DFT results

NdMgGa(101̄0) surface in P6̄2m, Nd-terminated, with Ga beneath by r2SCAN meta-GGA => surface energy 1.25 J/m²
YbNi(100) surface in Pnma, Yb-terminated, with Ni beneath by r2SCAN meta-GGA => surface energy 1.26 J/m²
CuMg₂(PO₄)₂(010) surface in P1̄, terminated by half a layer of Cu, with O beneath by r2SCAN meta-GGA => surface energy 0.84 J/m²
LaNi₄B(101̄1) surface in P6/mmm, terminated by half a layer of La, with Ni beneath by r2SCAN meta-GGA => surface energy 1.75 J/m²
beta-Ni₂P₂O₇(010) surface, Ni-terminated, with 2 O beneath by r²SCAN+U => surface energy 0.86 J/m²
L12 FePt3 in Pm-3m, (111) surface, ending in FePt3 over FePt3 by r2SCAN meta-GGA => surface energy 1.88 J/m²
Ba₂Ca₂Bi₂O(210) surface in I4/mmm, Ba₂Ca₂Bi₂O-terminated, with Ba₂Ca₂Bi₂O beneath by r²SCAN+rVV10 => surface energy 0.93 J/m²
SrAg₂Al₅(100) surface in Immm, SrAg₂Al₅-terminated, with SrAg₂Al₅ beneath by r2SCAN meta-GGA => surface energy 0.96 J/m²
Ba₂ZnF₆(110) surface in Cmce, F-terminated, with Ba beneath by r2SCAN meta-GGA => surface energy 0.59 J/m²
Hf₂Zr₂C₃(100) surface in C2/m, terminated by half a layer of C, with Zr beneath by r2SCAN meta-GGA => surface energy 2.73 J/m²
NaCl-type CaSe(110) surface, CaSe-terminated, with CaSe beneath by r²SCAN+rVV10 => surface energy 1.03 J/m²
La2S3 in Pnma, (101) surface, ending in La (out of LaS) over S (out of LaS) and S by r²SCAN+rVV10 => surface energy 0.85 J/m²
Be(H2PO2)2 in P41212, (001) surface, ending in H over P by r²SCAN+rVV10 => surface energy 0.17 J/m²
wurtzite-derived ZnSiN₂(100) surface, N-terminated, with ZnSi, N and N beneath by r2SCAN meta-GGA => surface energy 2.15 J/m²
TaNS(0001) surface in R3̄m, S-terminated, with Ta beneath by r²SCAN+rVV10 => surface energy 0.17 J/m²
D011 NiAl₃(010) surface, Al-terminated, with NiAl beneath by r2SCAN meta-GGA => surface energy 1.62 J/m²